Calculated properties

Within HSE06, trigonal CdMn3S4 (P3m1) is found to have a computed min. direct gap of 3.13 eV.
trigonal Au2IrWSe6 (P3) was studied in r2SCAN+rVV10, where its formation energy per atom equals -0.23 eV/atom.
Within r2SCAN+rVV10, monoclinic Bi2ZrSnS6 (Cm) is found to have a computed bandgap of 1.36 eV.
tetragonal Sc2Ag (I4/mmm) was studied in r2SCAN, where its ρ equals 5.07 g/cm³, its E_coh per atom equals 3.79 eV/atom and its total DOS at the Fermi energy equals 0.832 per eV per atom.
tetragonal SrCu2S2 (I41/amd) was studied in HSE06, where its computed min. direct gap equals 3.07 eV and its bandgap calculated with spin–orbit coupling (SOC) equals 3.06 eV.
MgFe2ZnGe2 (P4/nmm) was studied in r2SCAN, where its ρ equals 6.30 g/cm³, its energy above the convex hull of competing phases equals 40 meV atom⁻¹, its E_coh per atom equals 3.46 eV/atom and its total DOS at the Fermi energy equals 0.37 per eV per atom.
monoclinic Ca2Cu2O5 (C2/c) was studied in r2SCAN, where its computed bandgap equals 1.36 eV.
Within r2SCAN, tetragonal HfMnSn2 (I4/mmm) is found to have a computed bandgap of 0.00 eV.
tetragonal TiMo3Sn2 (P4/mmm) was studied in r2SCAN, where its magnetic moment per atom equals 0.00 μB per atom.
Within r2SCAN, orthorhombic Ta2Mn3Fe (Amm2) is found to have a computed bandgap of 0.00 eV.
Within r2SCAN, cubic Fe3Ru4Ga (Im-3m) is found to have a magnetic moment per atom of 0.00 μB per atom.
Within r2SCAN+rVV10, tetragonal IrTa2O7 (P4/mbm) is found to have a highest magnetic moment on any atom of 0.20 μ_B, a volume magnetization μ0M of 0.04 T, a spin polarization ratio at the Fermi energy (absolute value) of 38 % and a min(E_non-FM) − EFM of 16 meV per magnetic atom.
hexagonal ScCr3As3 (P63/mmc) was studied in r2SCAN+rVV10, where its ρ equals 5.76 g/cm³, its energy above the convex hull of competing phases equals 227 meV atom⁻¹, its E_coh per atom equals 3.99 eV/atom and its total DOS at the Fermi energy equals 0.57 per eV per atom.
Within r2SCAN+U, monoclinic TiTa2O6 (C2/m) is found to have a ρ of 8.10 g/cm³ and an energy above the convex hull of competing phases of 35 meV atom⁻¹.
Within r2SCAN, monoclinic CaCd2Cl6 (C2/m) is found to have a bulk modulus of 14 GPa.
orthorhombic ZnAl6SiP8 (Imm2) was studied in LAK, where its magnetic moment per atom equals 0.00 μB per atom.
monoclinic V3Si2O8 (C2) was studied in HSE06, where its mean AM spin splitting at the HSE06 level equals 0.014 eV.
Within r2SCAN+U, orthorhombic Cu3FeO3 (Pca21) is found to have a highest magnetic moment on any atom of 3.67 μ_B, a volume magnetization μ0M of 0.00 T and a min(E_non-FM) − EFM of -160 meV per magnetic atom.
A (10-14) slab of rhombohedral Ni8Be3AlSi4 (R3) (spin-paired calculation) was studied in r2SCAN, where its specific surface energy equals 2.21 J/m2.
monoclinic Zr5O3 (C2/c) was studied in r2SCAN, where its ρ equals 6.82 g/cm³, its energy above the convex hull of competing phases equals 59 meV atom⁻¹, its E_coh per atom equals 6.78 eV/atom and its total DOS at the Fermi energy equals 0.25 per eV per atom.
Within r2SCAN, GaAl4N5 (P21) is found to have a formation energy per atom of -1.43 eV/atom.
Within r2SCAN+U, monoclinic FeCrO3 (C2/m) is found to have a volume of 10.8 Å^3/atom.
Within r2SCAN, Nb3V2Ge (C2) is found to have a computed bandgap of 0.00 eV.
Within r2SCAN+rVV10, Er(OH)Se (C2/m) (remark: 4f moments left out) is found to have a magnetic moment per atom of 0.00 μB per atom.